Calculated properties

Q: What does r2SCAN+rVV10 give for a C atom (in C3H9AlNO; bonded to 3 H and C; one of 2 alike) of the adsorbed product of the step O-AlMe(OiPr)* + NH3 → O-Al(NH2)(OiPr)* + CH4 (earlier: AlMe2(OiPr) monomer binds at O-H and loses Me as CH4) on α-cristobalite SiO2(101) with 4.9 single silanols per nm² (coverage 0.61 per nm²) (remark: the product may have lower forms)?
A: The internuclear distance of the carbon-hydrogen bond is 1.09 Å, the C–C bond length is 1.52 Å and the height relative to the topmost heavy atom of the surface before adsorption is 1.5 Å.

Task: estimate the r2SCAN+rVV10 result for a C atom (bonded to H, 2 C and Hf; one of 10 alike) of intact adsorbed HfCp2Cl2 on O-precovered Ru(0001) (0.25 ML, hcp sites, 2×2) (surface coverage 0.99 nm⁻²).
Answer: internuclear distance of the carbon-hydrogen bond 1.08 Å, C–C bond length 1.41 Å, internuclear distance of the carbon-hafnium bond 2.62 Å and height relative to the topmost heavy atom of the surface before adsorption 2.2 Å